Computed values

Mg2HgCdS4 (space group I-42m) by DD-r²SCANH with spin-orbit coupling → calculated energy gap 3.18 eV
ZrIr (space group Cmcm), (131) slab by the study of adsorption in BEEF-vdW (on RPBE's structures) → BEEF-vdW ensemble spread of the H* binding energy 0.09 eV
Co₂P₅O₁₆ (space group P2/c) by r²SCAN → volume 12.5 Å³/atom
Sc₃CuSi₂ (space group Pnma), (001) slab by r²SCAN+rVV10 → surface energy σ 1.67 J m⁻²
Hf₅Hg₃ (space group I4/mcm) by r²SCAN → K_0 126 GPa
La3PtSn (space group Pnma), (102) surface by r²SCAN+rVV10 → electron work function 3.19 eV
L12 vanadium trialuminide (space group Pm3̄m), (111) slab by learned potential, on a structure that it relaxed and DFT didn't → MLIP adsorption energy of CO at the MLIP-relaxed geometry, without DFT relaxation -1.15 eV
orthorhombic bismuth chromite, (100) slab by r²SCAN → ionisation energy 4.99 eV
Pd₂AgBi (space group Fm3̄m) by r²SCAN+rVV10 → magnetization M 0.00 μB per atom
DyCu₄Ga₈ (space group I4/mmm) by r²SCAN → K_0 101 GPa
AuInTe₂ (space group I4̄2m) by r²SCAN+rVV10 → shear modulus 9 GPa, Young's modulus (Y) 24 GPa
Rb2Au17 (space group R-3m) by r²SCAN → E_f -0.10 eV atom⁻¹
Pd₇Au (space group Fm3̄m), (110) slab by r²SCAN → electron work function 4.88 eV
SmNi2Zn9 (space group I41/amd) by r²SCAN → E_f -0.31 eV atom⁻¹
LaSb₃O₉ (space group Cmcm) by r²SCAN → E_f -2.01 eV atom⁻¹
CaSnGeO₅ (space group P1̄) by r²SCAN → shear modulus 56.2 GPa, Young's modulus (Y) 145 GPa
Rb₂Hg₃Se₄ (space group Ibam) by r²SCAN+rVV10 → mass per unit volume 6.61 g/cm^3, energy above the lowest-energy combination of other phases -43 meV per atom, cohesive energy E_c 2.33 eV atom⁻¹
scheelite calcium wolframate by r²SCAN → mass per unit volume 6.13 g/cm^3, energy above the lowest-energy combination of other phases -135 meV per atom, cohesive energy E_c 6.44 eV atom⁻¹ [measured: density 6.1 g/cm³ (scheelite, specific gravity)]
Al₂BiP (space group I4̄2d), Cu at an interstitial site by the study of a defect (r²SCAN+rVV10, against HSE06's band edges) → defect formation enthalpy at mid-gap E_F under the growth conditions most favourable to the defect 1.83 eV, midgap interstitial formation energy E_form relative to the elemental phase 1.24 eV
TbRhSn (space group P6̄2m) by r²SCAN (remark: 4f moments left out) → magnetization M 0.00 μB per atom
Sr₂Pd₇ (space group R3̄m), (0001) slab, slab: large by learned potential, on a structure that it relaxed and DFT didn't → machine-learning force field (MLFF) adsorption energy ΔE_ads of C at a geometry relaxed only with the MLFF 2.26 eV, machine-learning force field (MLFF) adsorption energy ΔE_ads of O at a geometry relaxed only with the MLFF 0.72 eV, E_ads(C) − E_ads(O) from an MLIP (MLIP-relaxed structure, no DFT relaxation) 1.544 eV
Na₂Mg₅(PO₄)₄ (space group P1̄) by r²SCAN → mass per unit volume 3.01 g/cm^3, energy above the lowest-energy combination of other phases -1 meV per atom, cohesive energy E_c 5.36 eV atom⁻¹
Bi₃Al₅O₁₂ (space group Ia3̄d) by r²SCAN → electron Fröhlich coupling constant α 4.74, large electron polaron binding energy 287.3 meV, effective mass of the large electron polaron 7.856 m_0, Fröhlich α_h 3.63, hole Fröhlich polaron binding energy E_pol 216.0 meV, Fröhlich polaron mass for holes 3.036 m_0
ThOs₂Ge₂ (space group I4/mmm) by GGA-PBEsol → volume 18.0 Å³/atom
LiCuTe (space group F4̄3m) by r²SCANh → E_f -0.68 eV atom⁻¹
selenium(VI) fluoride (space group R3̄), gap: G0W0 by the Bethe-Salpeter equation (on r²SCAN's bands, from G0W0's gap) → calculated first bright exciton energy (based on the G0W0 gap) 6.53 eV
Cu₂InBS₄ (space group I4̄) by r²SCAN, without spin-orbit coupling, over all directions → conduction-band effective mass 0.24 m_0
Mo8Ga41 (space group R-3), interstitial Fe by r²SCAN → E_bind (single Fe interstitial) 0.01 eV, volume change on inserting one Fe atom 11.7 Å3, change in total magnetization of the cell upon insertion of one Fe atom 0.91 Bohr magnetons
1T-ZrTe2 (space group P-3m1), scheme: MBD-FI, parts: layers by HSE06+TS (on r²SCAN+D4's structures) → exfoliation energy from HSE06 with the Tkatchenko–Scheffler correction 28.2 meV/Å^2
ScCoSi (space group P4/nmm) by r²SCAN → mean E_vac for a set of vacancies 2.31 eV
Y₂Sc₃Pd₄Si₆ (space group Immm), (011) slab by r²SCAN → surface energy σ 1.45 J m⁻²
Sc₄C₃ (space group I4̄3d) by r²SCAN → electron effective mass for density of states calculations 0.95 m_0, valence-band DOS effective mass 0.49 m_0, smallest splitting between the lowest and next conduction bands near the conduction band minimum 0.00 eV, effective electron mass m_n* in the direction of lowest mass 0.38 m_0, effective electron mass m_n* in the direction of largest mass 0.38 m_0, energy separation between the CBM and the opposite-spin conduction band edge 0.00 eV